optB88-vdW//rev-vdW-DF2 run on the reaction C2H4* → CH2CH* + H* on Rh(111) precovered with 6.0 CH3C per nm², 1.01 nm² cell (remark: not checked against measurements) finished: reaction energy for separately adsorbed reactants and products = 0.02 eV
DFT (r2SCAN) run on Au substituting for Si at the Σ5 (310)[001] symmetric tilt grain boundary in diamond-cubic Si, substituting on the most compressed Si site, charge 0, one solute atom per 0.94 nm² (remark: not checked against measurements) finished: E_seg relative to a substitutional site in bulk Si (negative if bound) = -0.09 eV
r2SCAN-D4/SMD//B3LYP-D4 with 12 explicit outer waters run on the aqueous equilibrium [CrF2(H2O)4]⁺ + F⁻ ⇌ [CrF3(H2O)3] + H2O (remark: the same calculation in ωB97M-V/SMD missed its lab check; the method's mean absolute error on like measurements is 1.9 log units) finished: log10 K_assoc at T = 25 °C = 2.9
DFT (r2SCAN) run on 4H-SiC (space group P63mc), interstitial Si, 4H polytype, charge -2, on the Si site with 4 C at 1.88 to 1.89 Å (remark: such values missed their lab check) finished: C 1s XPS binding energy shift from the pristine host (initial-state approximation, one atom 2.1 Å away from the defect center) = -1.22 eV, C 1s XPS binding energy shift from the pristine host (initial-state approximation, one atom 2.2 Å away from the defect center) = -1.19 eV, initial-state contribution to the C 1s XPS binding-energy shift from the pristine crystal, averaged over 2 atoms 2.3 Å from the defect centre = -0.96 eV, C 1s XPS binding energy shift from the pristine host (initial-state approximation, one atom 3.6 Å away from the defect center) = -0.48 eV, C 1s XPS binding energy shift from the pristine host (initial-state approximation, one atom 3.7 Å away from the defect center) = -0.54 eV, C 1s XPS binding energy shift from the pristine host (initial-state approximation, one atom 4.7 Å away from the defect center) = -0.87 eV
r2SCAN-D4//ωB97X-D3(BJ) run on gas-phase dissociative ionization e⁻ + Al(acac)2 → Al(acac) + acac⁺ (rearranged) + 2 e⁻, acac: acetylacetonato (remark: not checked against measurements) finished: thermodynamic energy threshold E_thr at 0 K = 13.55 eV
HSE06 on r2SCAN geometries run on a-InGaZnO4 at a low density of 4.75 g/cm³, O atom (bonded to 2 In and 2 Zn; 2.76 Å from the defect) at an O vacancy (charge 0; the missing O was bonded to 3 In; nearest metals In at 1.7 Å, In at 1.9 Å, In at 2.0 Å, Zn at 3.1 Å and Zn at 3.4 Å) (remark: such values missed their lab check; a learned potential made the glass) finished: ¹⁷O quadrupolar coupling constant C_Q = -2.00 MHz
DFT (r2SCAN) run on Os (space group P63/mmc), inclusion of four cubically stacked layers on (0001), both faces together (remark: not checked against measurements) finished: fault energy per unit area = 1642 mJ/m², unrelaxed fault energy = 1844 mJ/m²
r2SCAN+rVV10 run on aminosilane (CH3)3Si-N(CH3)2 on an otherwise adsorbate-free Mo(110) facet, coverage 0.89 per nm², reacted: split into SiC4H12N (on Mo) and CH3 (on Mo), 1 Si-C bond opened (remark: this method missed its lab check; other products may be lower) finished: reactive adsorption energy E_ads vs. gas-phase adsorbate (more negative = stronger binding) = -2.39 eV